aluminum thiophosphate (#12), P_{i}⁰, supercell of 48 atoms
functional: HISS
remark: doubtful: the result may have an error that comes from the set-up or the analysis
max. atomic spin moment ms: 0.277 μB

AgCoF4 (#65), (010) surface, t_film = 3.6 Å
functional: HSE06
remark: not the ground state
magnetic moment per atom: 0.7 Bohr magnetons per atom

Ge3Si (R3m), As substituting for Ge (site 4 of 12), 1 in 36
functional: HSE06
computed occupied-unoccupied gap: 0.000 eV

Sc2Te5S (#8)
functional: OFR2
remark: doubtful: it includes the strain energy of another functional's geometry
mixing enthalpy with respect to Cmcm ScTe3 and Cmcm ScS3: 31.77 meV per atom

ZrAuGa (#216)
functional: r2SCAN
Hill-averaged Poisson ratio: 0.316
polycrystalline longitudinal elastic wave velocity vl: 4.563 km s⁻¹
isotropic aggregate VS: 2.369 km s⁻¹
θD from the mean sound velocity: 288.5 K

K2CeCuAgS4 (#8)
functional: PBEsol
mixing enthalpy with respect to C2/m K2CeCu2S4 and C2/m K2CeAg2S4: 13.24 meV per atom

Mg6Ga5N (#167), Mg_{i}⁰, supercell of 24 atoms
functional: PBEsol
density of states within about 0.4 eV of the Fermi energy: 0.314 states/eV per atom

Ca2CdAsSb (Cmc21), (100) surface, 6.6 Å film
functional: HSE06
electron affinity (EA): 3.6 eV

InSb4Te7 (#164), Va_{Te}⁰ (site 4 of 4), supercell of 36 atoms
functional: MS0
density of states within about 0.4 eV of the Fermi energy: 0.290 states/eV per atom

TiPt4Ni3Si8 (Pm), neutral Ti-on-Ni antisite (site 2 of 3), 32-atom cell, from the pure elements
functional: PBEsol
formation energy E_f: 0.2 eV

Nb2W5C7 (#187), N_{C} (site 2 of 4), 3.57% N substitution
functional: r2SCAN
density of states within about 0.4 eV of the Fermi energy: 0.304 states/eV per atom

PbCd5S2Se4 (#8), Va_{Cd}⁰ (site 5 of 5), 36-atom cell, chemical potentials of the pure elements
functional: GAM
remark: doubtful: it includes the strain energy of another functional's geometry
formation energy E_f: 2.2 eV

Sc2Zr2Ag (I4/mmm), (110) surface, 9.0 Å film
functional: r²SCAN+D3(BJ)
workfunction: 3.4 eV

CaRu4Sn6 (I-42m), Bi substituting for Sn (site 1 of 2), 1 in 18
functional: rVV10
density of states within about 0.4 eV of the Fermi energy: 0.626 states/eV per atom

La8Ag2Al (#12), (110) surface, t_film = 4.9 Å
functional: PET-OMAD-S (machine-learned potential)
surface energy per unit area: 0.7 J/m2

BaAu2Ga2 (#139), H_{i}⁰, supercell of 25 atoms
functional: r2SCAN
maximum displacement of a host atom from its unrelaxed position: 0.377 Å

In3Te2, (11-20) thin film, approx. thickness 9 Å, Sc instead of the outermost In
functional: r2SCAN
ionization potential (IP): 4.3 eV

Ta4NbIr5 (#123), (110) surface, t_film = 8.1 Å
functional: r2SCAN
remark: doubtful
density of states within about 0.2 eV of the Fermi energy: 0.855 states/eV per atom

Ti4Nb4Si5Ge3 (#6), Va_{Nb}⁰ (next to 4 Ge, 2 Nb, 4 Si and 2 Ti), 32-atom cell, chemical potentials of the pure elements
functional: PBEsol
formation energy E_f: 1.7 eV

Ca5Ag (C2/m), (010) surface, 7.7 Å film
functional: PBEsol
density of states within about 0.2 eV of the Fermi energy: 1.150 states/eV per atom

BeCd2SeTe2 (#44), (010) surface, t_film = 6.4 Å
functional: HSE06
computed band gap: 1.7 eV

Y2IrRh (#123), Fe_{Rh}, 1 in every 8 substituted
functional: PET-OMat-S (machine-learned potential)
energy of substitution: 2.1 eV

Ti8CuNi2Pt (#139)
functional: PBEsol
V/N: 15 Å³/atom

infinite-layer CaCuO2, Pt_{Ca}, 1 in every 8 substituted
functional: MS2
density of states within about 0.4 eV of the Fermi energy: 0.262 states/eV per atom

Ba2LaRuO6 (#2), Na_{Ba}, 1 in every 6 substituted
functional: PET-OMat-S+D3(BJ) (machine-learned potential)
remark: not the ground state
energy of substitution: 3.4 eV

L12 Fe3Ge, Li_{Ge}, 1 in every 8 substituted
functional: r²SCAN+rVV10
remark: doubtful
net spin magnetisation per cell: 60.46 μB

YbNi2P2 (#69)
functional: r2SCAN
G_Hill: 83.31 GPa
Young's modulus (Voigt–Reuss–Hill average): 209.3 GPa
polycrystalline longitudinal elastic wave velocity vl: 5.456 km s⁻¹
isotropic aggregate VS: 3.125 km s⁻¹
θD from the mean sound velocity: 431.8 K

AgBr3 (#166)
functional: PET-OMat-S+D3(BJ) (machine-learned potential)
ΔEf: -0.4 eV per atom

MgSnO2 (#25), 2D form, number of layers: 1
functional: HISS
computed band gap: 3.6 eV

LaAu2Ge2 (P4/nmm), neutral Ge vacancy (5-fold site), 30-atom cell, from the pure elements
functional: PBEsol
remark: doubtful
formation energy E_f: 1.9 eV

Ti2Rh3Cu (#164), Ti_{Cu}⁰, supercell of 36 atoms
functional: r2SCAN
average displacement of first-nearest-neighbor atoms away from the defect site: 0.008 Å
maximum displacement of a host atom from its unrelaxed position: 0.122 Å

Au3In4 (I-43d), Cu substituting for Au, 1 in 12
functional: r2SCAN
unit-cell parameter a: 8.439 Å
⟨d⟩ from the doped site to its 8 NNs: 2.847 Å
volume change per atom: -1.000 %